Compound; Symmetry; Case; Theory; Remark; Mean electron effective mass [m_e]
monoclinic Cd5 Pb1 S6; Cm; -; GGA-PBE; -; 0.30
tetragonal B1 O4 Sb1; I-4; -; GGA-PBEsol; -; 0.57
monoclinic H1 La1 O2; P21/m; -1.5% isotropic strain within the (001) plane; r²SCAN; -; 0.57
Sn4SSe3; Pm; -; rev-vdW-DF2; -; 0.17
Ba3HfTi2O9; Pmm2; -; r²SCAN; -; 0.88
Li2TaNbO6; R-3; -1% uniaxial strain along [1-100]; GGA-PBEsol; doubtful; 0.60
hexagonal antimony(III) iodide; P63; under uniaxial strain of -3.6% in the [11-20] direction, other dimensions fixed; DFT-LDA; doubtful; 0.47
tetragonal Ga1 Se1 Te1 Tl1; P4/mbm; -; GGA-PBEsol; -; 0.40